Simulation summary

According to r²SCAN, Ti3In (space group Fm-3m) has an average DOS within approximately ±0.2 eV of the Fermi level of 0.845 states/eV per atom, a Fermi-surface average of v_F of 2.597 10⁵ m/s, a spin polarisation near the Fermi level of -30.65 % and a maximum site-projected spin moment of 1.387 μ_B. According to GGA-PBEsol, Ba4TeSe3 (space group Im-3m) has an electron effective mass of 0.27 mₑ. At the r²SCAN level, a (11-20)-oriented surface of LaRhP (space group P6_3/mmc, hexagonal) (6.1 Å slab) shows a surface energy γ of 1.4 J m⁻². At the PBEsol+SOC level, a (100)-oriented surface of URu2Si2 (space group I4/mmm, tetragonal) (4.1 Å slab) (remark: not the ground state) shows an average DOS within approximately ±0.2 eV of the Fermi level of 1.709 states/eV per atom, a maximum site-projected spin moment of 1.326 μ_B and a magnitude of the largest atomic orbital magnetic moment of 1.549 μ_B. According to GGA-PBEsol, silver on the platinum site (Ag_Pt) (next to 2 In and 10 Pt) in Pt5In (space group P-62m, hexagonal) (sublattice concentration 1/30) has a ΔE_sub of 0.2 eV. According to GGA-PBEsol, Os4Si3Ge (space group R3, rhombohedral) has a threshold energy for strong absorption (10 per micrometer) of 0.921 eV, a 589 nm reflectivity of 47.14 %, a refractive index n (λ = 589 nm) of 4.615, a k at 589 nm of 1.843, a refractive index n (λ = 193 nm) of 3.324 and a k at 193 nm of 2.758. According to PET-MAD-S 1.6+D3(BJ) (machine-learned potential), Li4V4Os4Sn3Pb (space group P-43m) has an E_form of -0.1 eV atom⁻¹. According to HSE, Fr2YInI6 (space group Fm-3m, cubic) has a theoretical maximum bandgap in the neighbourhood of the Fermi energy of 3.320 eV and a theoretical HOMO-LUMO gap of 3.320 eV. According to optB88-vdW, a (010)-oriented surface of Cd4HgS4Se (space group Imm2, orthorhombic) (8.3 Å slab) has an IP of 5.8 eV. According to HSE, a neutral fluorine vacancy defect (Vac_F) in Ba2CuO2F2 (space group I4/mmm, tetragonal) (35-site supercell, all Δμ = 0 relative to the elemental phases) (remark: doubtful: it includes the strain energy of another functional's geometry) has a ΔE_f of 5.0 eV. At the vdW-DF3-opt1 level, a neutral strontium vacancy defect (Vac_Sr) in SrZn3Ga2 (space group P6/mmm, hexagonal) (36 atoms per supercell) shows an average DOS within approximately ±0.4 eV of the Fermi level of 0.352 states/eV per atom. At the PBEsol+DMFT level, ruthenium on the vanadium site (Ru_V) in trirutile Ta2VO6 (sublattice concentration 1/4) (remark: not the ground state) shows a maximum PM-phase persistent d-shell moment of 2.894 μ_B and a max. instantaneous d moment of 2.995 μ_B.